Simulation summary

compound	space group	functional	calculated band-gap energy [eV]
Al5As3Se3	#25	DD-r2SCANH with spin-orbit coupling	2.39